Computed values

When cubic MnV6Ge (space group Pm-3) is calculated with r2SCAN, the D(EF) is 0.76 per eV per atom. We ran r2SCAN on orthorhombic ordered LaIn0.5Ga1.5 (space group Fmmm) and found that its D(EF) is 0.46 per eV per atom. We ran r2SCAN on orthorhombic NiCrSi (space group Pnma) and found that its D(EF) is 0.45 per eV per atom. We ran r2SCAN on monoclinic Rh4V3Ge (space group P2_1) and found that its D(EF) is 0.32 per eV per atom. When Pd2MnIn (space group Fm-3m) is calculated with r2SCAN, the D(EF) is 0.41 per eV per atom. When monoclinic Ag2Ca6N (space group P2_1/c) is calculated with r2SCAN, the D(EF) is 0.47 per eV per atom. When orthorhombic Ir2MnLa2 (space group Immm) is calculated with r2SCAN, the D(EF) is 0.69 per eV per atom. We ran r2SCAN on monoclinic Ga3La2Ge2 (space group C2/m) and found that its D(EF) is 0.36 per eV per atom. When Mn3RhP2 (space group Pmc21) is calculated with r2SCAN, the D(EF) is 0.47 per eV per atom. We ran r2SCAN on hexagonal Zn3NiZr2 (space group P6_3/mmc) and found that its D(EF) is 0.76 per eV per atom. When monoclinic CoFeSb4 (space group P2/m) is calculated with r2SCAN, the D(EF) is 0.20 per eV per atom. We ran r2SCAN on monoclinic Sn5Al2La5 (space group C2/m) and found that its D(EF) is 0.44 per eV per atom. When monoclinic UPd2Rb2S4 (space group C2/m) is calculated with r2SCAN, the D(EF) is 0.22 per eV per atom. We ran r²SCAN+rVV10 on Y5BiSe4 (space group C2/m) and found that its D(EF) is 0.48 per eV per atom. When trigonal Co2MgYGe2 (space group P-3m1) is calculated with r2SCAN, the D(EF) is 0.49 per eV per atom. When La4CoIn12 (space group Im-3m) is calculated with r2SCAN, the D(EF) is 0.41 per eV per atom.